Simulation summary

When Ca2Pd5PtAl4 (Cmmm) is calculated with r²SCAN, the mean distance from Pd to its 8 nearest neighbours is 2.669 Å.

When Hf10NiPd (C2/m) is calculated with r²SCAN, the mean distance from Pd to its 8 nearest neighbours is 2.852 Å and the mean distance from Ni to its 8 nearest neighbours is 2.801 Å.

When Co₂Ni₂PdSi₁₀ (Imm2, #44) is calculated with r²SCAN, the mean distance from Pd to its 8 nearest neighbours is 2.446 Å.